When an unsupported 8-cation-layer (011) slab cleaved from ferroelectric o-ZrO2 (Pca21) (polar c axis, 1 O replaced by 2 Cl apiece on each surface per 38 Å² cell, faces labeled by the as-cut polarization) is calculated with r2SCAN+rVV10 (remark: not checked against measurements; the film left that phase as it relaxed, and what it became depends on the search), the surface excess energy per unit area, averaged over the top and bottom surfaces and referenced to the crystal and free HCl and H2O at 0 K is 0.752 J/m², the ΔE vs. bulk m-phase (P21/c) and free HCl and H2O at 0 K is 256.8 meV per cation and the vacuum level offset ΔE_vac (positive polar face minus negative polar face) is 0.00 eV.

We ran one-shot HSE06 on r2SCAN+rVV10 orbitals and geometries on an unsupported 5-cation-layer (111) slab cleaved from ferroelectric o-HfO2 (Pca21) (polar c axis, 1 O replaced with F (2 F per O) on each face of a 45 Å² surface cell) (remark: not checked against measurements; includes the effect of the field from its faces' net charge) and found that its surface excess energy per unit area, averaged over the top and bottom surfaces and referenced to the crystal and free HF and H2O at 0 K is 0.550 J/m², its ΔE vs. bulk m-phase (P21/c) and free HF and H2O at 0 K is 225.9 meV per cation and its reaction energy ΔEr of the pristine film with HF, releasing H2O, per O replaced by 2 F (negative if favourable) is -2.263 eV.

When an M-phase (P21/c) Hf0.5Zr0.5O2 (101) film with 3 layers of metal ions and vacuum on both sides (clean surfaces, Hf and Zr occupying alternate lattice planes) is calculated with LDA on r2SCAN+rVV10 geometries (remark: not checked against measurements; the film left that phase as it relaxed, and what it became depends on the search), the slab energy in excess of the bulk crystal divided by the total area of both surfaces is 1.439 J/m², the relative energy ΔE referenced to monoclinic P21/c bulk is 1232.5 meV per cation and the magnitude of the vacuum-level offset between the two faces is 0.05 eV.